Calculated properties

Q: What does r2SCAN give for a Zn atom (bonded to 4 O; to 5 O without the defect; 3.41 Å from the defect) at interstitial H (charge -1; as a hydroxyl; nearest metals Ga at 2.4 Å, Ga at 2.4 Å, Zn at 2.5 Å, In at 3.1 Å and In at 3.2 Å) in a-InGaZnO4 (cooling rate 3 K/ps) (remark: not checked against measurements; a learned potential made the glass; metals trap two of the electrons, and in HSE06 such forms are almost never as stable as charge +1; includes a lasting rearrangement of the glass; without the cell's charged background, about 0.2 eV higher per unit of positive charge; with the core hole its sign may differ)?
A: The Zn 1s binding energy shift in the initial-state approximation, relative to the Zn mean in the pristine film is 0.12 eV and the initial-state Zn 1s core-level binding energy shift relative to the same atom in the defect-free structure is -0.05 eV.